When Zr on Al's site next to a vacancy of N in wurtzite AlN in P63mc (charge 0, spin 1, about Cs symmetry, nucleus: Al with 4 N at 1.87 to 1.90 Å, 5.31 Å from the atom with the most spin, mean of 2 alike) is calculated with DD-PBE0 on HSE06 geometries (remark: rough, as it's sensitive to the k-mesh; the isotropic part lacks core polarization), the ²⁷Al Fermi contact coupling A_iso is 6.06 MHz and the ²⁷Al anisotropic hyperfine constant b (A∥ = a + 2b) is 0.88 MHz.
We ran r2SCAN on HSE06 geometries on the yttrium–germanium complex (Y_Al–Ge_Al) in alpha-aluminum(III) oxide (charge 0, spin 1/2, about C3 symmetry, nucleus: Al with 6 O at 1.84 to 1.99 Å, 3.49 Å from the atom with the most spin, mean of 3 alike) (remark: this charge is never the stable one; the isotropic part lacks core polarization) and found that its ²⁷Al Fermi contact coupling A_iso is 4.49 MHz and its ²⁷Al anisotropic hyperfine constant b (A∥ = a + 2b) is 0.73 MHz.